First-principles data

r²SCAN predicts that a Ti4AuInC2(11-20) slab (space group #187) (7.7 Å film) has an avg. NN distance rNN of 2.258 Å, a vertical distance between the film's topmost and bottommost nuclei of 6.583 Å and a shortest interatomic distance d_min of 2.007 Å.

GGA-PBEsol gives a SrHOCl(11-20) slab (space group #186) (4.1 Å film) an electron affinity of 1.8 eV.

LDA predicts that the (10-10) surface of Zn3Se2Te (space group P63mc) (7.1 Å film) has an ionisation energy of 5.4 eV.

r²SCAN gives Nb2Mo2CN3 (space group #156) a unit-cell parameter a of 2.922 Å and a lattice parameter c of 11.50 Å.